Simulation summary

Task: estimate the DFT-LDA result for antipolar Pbca-Hf<sub>0.5</sub>Zr<sub>0.5</sub>O<sub>2</sub> with 6.25% of the host cations replaced by yttrium and 1.56% of the oxygen sites left vacant to compensate (clamped to the polar phase's (111) plane at -1% biaxial strain, in its own lowest orientation, one quasi-random Hf15Zr15Y2O63 cell) (remark: not checked against measurements).
Answer: minimum pseudocubic lattice parameter 4.969 Å, second-longest pseudocubic lattice parameter 5.028 Å and length of the longest pseudocubic cell edge 5.183 Å

Task: estimate the GGA-PBEsol result for tetragonal (P42/nmc) Hf0.25Zr0.75O2 with Ce on 6.25% of the cation sites (stress-free, one quasi-random Zr23Hf7Ce2O64 cell).
Answer: minimum pseudocubic lattice parameter 5.084 Å, second-longest pseudocubic lattice parameter 5.088 Å and length of the longest pseudocubic cell edge 5.189 Å

Task: estimate the GGA-PBEsol result for the P21/c monoclinic phase of Hf<sub>0.5</sub>Zr<sub>0.5</sub>O<sub>2</sub> with Si dopants occupying 6.25% of cation sites (clamped to the polar phase's (111) plane at +2% biaxial strain, in its own lowest orientation, one quasi-random Hf15Zr15Si2O64 cell) (remark: not checked against measurements).
Answer: minimum pseudocubic lattice parameter 4.948 Å, second-longest pseudocubic lattice parameter 5.157 Å and length of the longest pseudocubic cell edge 5.260 Å

Task: estimate the DFT-LDA result for the P21/c monoclinic phase of HfO<sub>2</sub> with Si dopants occupying 6.25% of cation sites (clamped to the polar phase's (111) plane at -2% biaxial strain, in its own lowest orientation, one quasi-random Hf30Si2O64 cell) (remark: not checked against measurements; the monoclinic phase is strongly distorted).
Answer: minimum pseudocubic lattice parameter 4.949 Å, second-longest pseudocubic lattice parameter 5.082 Å and length of the longest pseudocubic cell edge 5.289 Å

Task: estimate the r²SCAN+rVV10 result for antipolar Pbca-ZrO<sub>2</sub> with 6.25% of the host cations replaced by lanthanum and 1.56% of the oxygen sites left vacant to compensate (stress-free, one quasi-random Zr30La2O63 cell) (remark: not checked against measurements).
Answer: minimum pseudocubic lattice parameter 5.061 Å, second-longest pseudocubic lattice parameter 5.128 Å and length of the longest pseudocubic cell edge 5.288 Å

Task: estimate the GGA-PBEsol result for Hf<sub>0.5</sub>Zr<sub>0.5</sub>O<sub>2</sub>:Y (12.5 cat%) in the monoclinic P21/c phase with compensating V_O on 3.12% of sites (clamped to the polar phase's (001) plane at 0% biaxial strain, in its own lowest orientation, one quasi-random Hf14Zr14Y4O62 cell) (remark: not checked against measurements).
Answer: minimum pseudocubic lattice parameter 5.073 Å, second-longest pseudocubic lattice parameter 5.245 Å and length of the longest pseudocubic cell edge 5.314 Å

Task: estimate the r²SCAN result for HfO<sub>2</sub> in the orthorhombic Pbcn structure with 12.5% Ti substitution on the cation sublattice (stress-free, one quasi-random Hf28Ti4O64 cell) (remark: not checked against measurements).
Answer: minimum pseudocubic lattice parameter 4.865 Å, second-longest pseudocubic lattice parameter 5.178 Å and length of the longest pseudocubic cell edge 5.706 Å

Q: What does r²SCAN give for HfO<sub>2</sub>:Ca,Mo (6.25 and 6.25 cat%, respectively) in the monoclinic P21/c phase (stress-free, one quasi-random Hf28Ca2Mo2O64 cell) (remark: not checked against measurements)?
A: The minimum pseudocubic lattice parameter is 5.120 Å, the second-longest pseudocubic lattice parameter is 5.189 Å and the length of the longest pseudocubic cell edge is 5.300 Å.

Q: What does DFT-LDA give for t-Hf<sub>0.5</sub>Zr<sub>0.5</sub>O<sub>2</sub>:Sr (P42/nmc) with 9.38% Sr on the cation sublattice and 4.69% charge-compensating V_O on the O sublattice (stress-free, one quasi-random Zr15Hf14Sr3O61 cell) (remark: not checked against measurements; the tetragonal cell is distorted, and is tetragonal only on average; nearer to cubic than to tetragonal)?
A: The minimum pseudocubic lattice parameter is 5.072 Å, the second-longest pseudocubic lattice parameter is 5.073 Å and the length of the longest pseudocubic cell edge is 5.090 Å.

Q: What does r²SCAN+rVV10 give for non-polar orthorhombic (Pbcn) Hf0.5Zr0.5O2 with Ge on 3.12% of the cation sites and uncompensated vacancies on 1.56% of the O sites (stress-free, one quasi-random Zr16Hf15GeO63 cell) (remark: not checked against measurements)?
A: The minimum pseudocubic lattice parameter is 4.961 Å, the second-longest pseudocubic lattice parameter is 5.202 Å and the length of the longest pseudocubic cell edge is 5.665 Å.

Task: estimate the DFT-LDA result for HfO<sub>2</sub>:Ca (3.12 cat%) in the monoclinic P21/c phase with compensating V_O on 1.56% of sites (clamped to the polar phase's (001) plane at 0% biaxial strain, in its own lowest orientation, one quasi-random Hf31CaO63 cell) (remark: not checked against measurements).
Answer: minimum pseudocubic lattice parameter 4.981 Å, second-longest pseudocubic lattice parameter 5.185 Å and length of the longest pseudocubic cell edge 5.225 Å

Task: estimate the GGA-PBEsol result for antipolar orthorhombic Pbca HfO<sub>2</sub> with a carbon cation fraction of 6.25% (stress-free, one quasi-random Hf30C2O64 cell) (remark: not checked against measurements).
Answer: minimum pseudocubic lattice parameter 5.008 Å, second-longest pseudocubic lattice parameter 5.055 Å and length of the longest pseudocubic cell edge 5.207 Å